Simulation summary

When Nb3Te2 (P21/m) is calculated with r2SCAN, the interband contribution to ε2 at 3 eV is 15 and the interband contribution to ε2 at 5 eV is 9.0.
We ran r²SCAN+rVV10 on Y6GeTe5 (C2/m) and found that its interband contribution to ε2 at 0.5 eV is 37, its interband contribution to ε2 at 0.75 eV is 23, its interband contribution to ε2 at 1 eV is 8.2, its interband contribution to ε2 at 1.25 eV is 4.1, its interband contribution to ε2 at 1.5 eV is 2.9 and its interband contribution to ε2 at 2 eV is 4.0.
When WMo3B4 (Amm2) is calculated with r2SCAN, the interband contribution to ε2 at 0.5 eV is 41, the interband contribution to ε2 at 0.75 eV is 38, the interband contribution to ε2 at 1 eV is 39, the interband contribution to ε2 at 1.25 eV is 29, the interband contribution to ε2 at 1.5 eV is 41 and the interband contribution to ε2 at 2 eV is 19.
When MgPtCuAl (F-43m) is calculated with r2SCAN, the interband contribution to ε2 at 3 eV is 15 and the interband contribution to ε2 at 5 eV is 5.3.
When ZrCoGa5 (P4/mmm) is calculated with r2SCAN, the interband contribution to ε2 at 3 eV is 24 and the interband contribution to ε2 at 5 eV is 12.
We ran r2SCAN on LaRh4Ge6 (I-42m) and found that its interband contribution to ε2 at 3 eV is 19 and its interband contribution to ε2 at 5 eV is 10.
We ran r2SCAN on NbNiPt2 (Pmmn) and found that its interband contribution to ε2 at 3 eV is 30 and its interband contribution to ε2 at 5 eV is 11.
When Ti2AgGa3 (Imm2) is calculated with r2SCAN, the interband contribution to ε2 at 0.5 eV is 53, the interband contribution to ε2 at 0.75 eV is 47, the interband contribution to ε2 at 1 eV is 35, the interband contribution to ε2 at 1.25 eV is 27, the interband contribution to ε2 at 1.5 eV is 21 and the interband contribution to ε2 at 2 eV is 17.
We ran r2SCAN on Ni3Pt (P4/mmm) and found that its interband contribution to ε2 at 3 eV is 11 and its interband contribution to ε2 at 5 eV is 5.4.
We ran r2SCAN on LaMn2C2 (I4/mmm) and found that its interband contribution to ε2 at 0.5 eV is 32, its interband contribution to ε2 at 0.75 eV is 29, its interband contribution to ε2 at 1 eV is 27, its interband contribution to ε2 at 1.25 eV is 22, its interband contribution to ε2 at 1.5 eV is 21 and its interband contribution to ε2 at 2 eV is 15.
When InZrTe2 (P-3m1) is calculated with r²SCAN+rVV10, the interband contribution to ε2 at 0.5 eV is 5.7, the interband contribution to ε2 at 0.75 eV is 4.8, the interband contribution to ε2 at 1 eV is 10, the interband contribution to ε2 at 1.25 eV is 15, the interband contribution to ε2 at 1.5 eV is 20 and the interband contribution to ε2 at 2 eV is 9.4.
When SrPd6Si6 (Ibam) is calculated with r2SCAN, the interband contribution to ε2 at 3 eV is 12 and the interband contribution to ε2 at 5 eV is 8.2.
When Zr3BBi (Cmcm) is calculated with r2SCAN, the interband contribution to ε2 at 3 eV is 14 and the interband contribution to ε2 at 5 eV is 11.
When Ni6Si2P (P-62m) is calculated with r2SCAN, the interband contribution to ε2 at 3 eV is 11 and the interband contribution to ε2 at 5 eV is 7.9.
We ran r2SCAN on Sr2Rh (Pnma) and found that its interband contribution to ε2 at 3 eV is 9.7 and its interband contribution to ε2 at 5 eV is 3.3.
We ran r2SCAN on Nb10Ge6P (P-31m) and found that its interband contribution to ε2 at 3 eV is 16 and its interband contribution to ε2 at 5 eV is 14.
When Cr4AlSi (P4/mmm) is calculated with r2SCAN, the interband contribution to ε2 at 0.5 eV is 39, the interband contribution to ε2 at 0.75 eV is 22, the interband contribution to ε2 at 1 eV is 21, the interband contribution to ε2 at 1.25 eV is 23, the interband contribution to ε2 at 1.5 eV is 22 and the interband contribution to ε2 at 2 eV is 23.
When CaPtBi (F-43m) is calculated with r²SCAN+rVV10, the interband contribution to ε2 at 0.5 eV is 14, the interband contribution to ε2 at 0.75 eV is 4.5, the interband contribution to ε2 at 1 eV is 2.0, the interband contribution to ε2 at 1.25 eV is 10, the interband contribution to ε2 at 1.5 eV is 14 and the interband contribution to ε2 at 2 eV is 5.4.
When Sr3In2Ge2 (Immm) is calculated with r2SCAN, the interband contribution to ε2 at 0.5 eV is 5.5, the interband contribution to ε2 at 0.75 eV is 7.2, the interband contribution to ε2 at 1 eV is 12, the interband contribution to ε2 at 1.25 eV is 13, the interband contribution to ε2 at 1.5 eV is 12 and the interband contribution to ε2 at 2 eV is 14.
When Y2Pt4Ga3Al (P-4m2) is calculated with r2SCAN, the interband contribution to ε2 at 0.5 eV is 82, the interband contribution to ε2 at 0.75 eV is 66, the interband contribution to ε2 at 1 eV is 40, the interband contribution to ε2 at 1.25 eV is 27, the interband contribution to ε2 at 1.5 eV is 23 and the interband contribution to ε2 at 2 eV is 13.
When Y6BiAs3S2 (C2/m) is calculated with r2SCAN, the interband contribution to ε2 at 0.5 eV is 8.9, the interband contribution to ε2 at 0.75 eV is 2.5, the interband contribution to ε2 at 1 eV is 2.3, the interband contribution to ε2 at 1.25 eV is 2.0, the interband contribution to ε2 at 1.5 eV is 2.9 and the interband contribution to ε2 at 2 eV is 4.4.
We ran r²SCAN+rVV10 on Sn6PSe3S2 (C2/m) and found that its interband contribution to ε2 at 3 eV is 18 and its interband contribution to ε2 at 5 eV is 5.2.
When Zr3CuZn2 (P4/mmm) is calculated with r2SCAN, the interband contribution to ε2 at 3 eV is 14 and the interband contribution to ε2 at 5 eV is 7.7.
When TiNb2Au (P4mm) is calculated with r2SCAN, the interband contribution to ε2 at 3 eV is 16 and the interband contribution to ε2 at 5 eV is 12.